Simulation summary

* MgTaNi2 [P4/mmm, no. 123]: GGA-PBEsol lowest optical phonon at the zone centre (negative if imaginary) 145.5 cm⁻¹, resistivity from phonons at 300 K (in the basal plane) 17.23 μΩ cm, resistivity from phonons at 300 K (along c) 16.43 μΩ cm, electron-phonon coupling constant λ 0.311, electrons' mean free path at 300 K 9.308 nm
* ZrV2O4 [Imma, no. 74]: PBEsol+DMFT calculated band gap 1.58 eV
* LaZnCd [P63/mmc, no. 194]: HSE transverse speed of sound in a polycrystal 1.844 km/s, elastic Debye temperature 208.6 K
* Sr2Ca2Mg2Sb3As [Cm]: GGA-PBEsol hole mass (harmonic mean over directions) 0.292 m_e, shear modulus (Hill average) 22.68 GPa, Young's modulus (Hill average) 56.30 GPa, highest zone-centre vibration of the computed cell 268.7 cm⁻¹, Poisson's ratio (Hill average) 0.241, longitudinal speed of sound in a polycrystal 3.989 km/s
* W3TiC4 [Amm2, no. 38]: PET-MAD-S 1.6 (machine-learned potential) formation energy -0.33 eV per atom
* SnGeS4 [I-4, no. 82], ε_biax = +4.5% in the (100) plane: LDA lowest optical phonon at the zone centre (negative if imaginary) 58.93 cm⁻¹
* monoclinic GaTe [C2/m, no. 12], +1.5% uniaxial strain parallel to [010]: r2SCAN+D3(BJ) lowest optical phonon at the zone centre (negative if imaginary) 40.82 cm⁻¹
* LiInSb [P-3m1, no. 164]: r²SCAN volume 27.7 Å³ per atom